DFT results

gaseous Fe(PF3)4 by PBE0-D3(BJ) → closest Fe-P separation between the central atom and its ligands 2.110 Å, longest center-to-ligand Fe-P distance 2.146 Å, IAO partial charge of the central Fe atom 0.08 e, q_Bader(Fe), central atom 0.26 e